EtCp* + O* → cyclo[C(CH2CH2)CHCHCHCH]* + OH* on Ir(100) by rev-vdW-DF2 (remark: not checked against measurements) -> surface reaction energy ΔE, each adsorbate in its own cell -0.51 eV